Calculated properties

When D022-TiGa3 (I4/mmm) is calculated with r2SCAN+rVV10, the calculated electronic band gap is 0.00 eV. Measurements on TiGa3 (I4/mmm) find a band gap of 0 eV (tetragonal, a metal, no gap).

When KFeSe2 (C2/c) is calculated with DFT (r2SCAN), the largest local moment is 3.33 Bohr magnetons, the magnetization is 0.00 T and the energetic preference for ferromagnetism over the lowest-lying alternative ordering is -511 meV per magnetic atom. In the lab, KFeSe2 (C2/c) shows an ordered moment of 3 μB (for Fe, moment perpendicular to chain).

When NO2ClF2 (P-1) is calculated with hybrid DFT (HSE06), the calculated smallest valence-to-conduction band separation at the same k-point is 4.35 eV.

We ran DFT (r2SCAN) on RbCaBr3 (Pm-3m) and found that its high-frequency relative permittivity is 2.80.

We ran DFT (r2SCAN) on Ag3Sn (I4/mmm) and found that its bulk modulus B is 87 GPa.

We ran PBE0 on Li3NbO4 (Pmn21) and found that its calculated electronic band gap is 7.89 eV.

When Y2IrIn8 (P4/mmm) is calculated with DFT (r2SCAN), the ρ is 8.27 g/cm³, the energy above the convex hull of competing phases is -3 meV/atom, the energy of cohesion is 3.64 eV/atom and the density of states at the Fermi energy is 0.36 per eV per atom.

We ran hybrid DFT (HSE06) on Na3Sc(BO3)2 (P-3) and found that its calculated electronic band gap is 5.35 eV.

When RbBOF2 (Cmc21) is calculated with hybrid DFT (HSE06), the calculated smallest valence-to-conduction band separation at the same k-point is 7.38 eV.

When InBr3 (C2/m) is calculated with hybrid DFT (HSE06), the calculated electronic band gap is 3.68 eV.

We ran DFT (r2SCAN) on Mg2Pd (I4/mmm) and found that its 300 K resistivity of 8-nm-wide square nanowires calculated with the r²SCAN functional is 15.2 μΩ·cm.

When YScSCl2 (P3m1) is calculated with r2SCAN+rVV10, the formation energy per atom is -2.33 eV/atom.

We ran hybrid DFT (HSE06) on CuI (P-3m1) and found that its magnetic moment per atom is 0.00 μ_B/atom.

When LiHg2TaF8 (C2/c) is calculated with hybrid DFT (HSE06), the magnetic moment per atom is 0.00 μ_B/atom.

When TiWP2 (Imm2) is calculated with DFT (r2SCAN), the width of the photon-energy interval showing hyperbolic behaviour is 0.00 eV, the C* is 4, the perceptual lightness L* is 77, the CIELAB a* is -1, the b* component in CIE L*a*b* color space is 4 and the lowest plasma energy ħω_p over all polarisations is 0.99 eV.

When Cs2GeTe3 (C2/m) is calculated with r2SCAN+rVV10, the mean atomic volume is 44.0 Å³ per atom.